Calculated properties

We ran r2SCAN meta-GGA on CaAl2 in R-3m (remark: doubtful: the k-mesh, or the interpolation on it, may be too coarse) and found that its bulk modulus is 27 GPa. As measured, CaAl2 (Fd-3m) has a bulk modulus of 47 GPa.
When Hf2RuAl3 in P63/mmc is calculated with MACE-MPA-0 (machine-learned potential), the bulk modulus is 145 GPa.
When MnAu3 in I4/mmm is calculated with MACE-MPA-0 (machine-learned potential) (remark: not the ground state), the bulk modulus is 122 GPa.
When SrAl2SnO6 in P4/mmm is calculated with rigid-ion Morse (force field), the bulk modulus is 196 GPa.
We ran PET-OMAD-S+D3(BJ) (machine-learned potential) on CTe2 in Ibam (remark: doubtful: it relaxed to a cell whose proportions differ from the given one's by over 8%) and found that its bulk modulus is 15 GPa.
We ran SevenNet-l3i5 (machine-learned potential) on Hf2N5V3 in P-6m2 and found that its bulk modulus is 287 GPa.
When rock-salt ZrS in Fm-3m is calculated with DFT (PBEsol), the bulk modulus is 149 GPa.
When AlCZr2 MAX phase is calculated with HSE06 hybrid DFT, the bulk modulus is 135 GPa.
When Ba3InO in Pm-3m is calculated with MACE-MPA-0 (machine-learned potential), the bulk modulus is 32 GPa.
We ran DFT (PBEsol) on CrF6Tl in R-3 and found that its bulk modulus is 28 GPa.
When ordered Ta0.5Nb0.5BiP in Pm is calculated with DFT (PBEsol), the bulk modulus is 89 GPa.
We ran MACE-MPA-0 (machine-learned potential) on Ti4CoPd in P4/mmm and found that its bulk modulus is 158 GPa.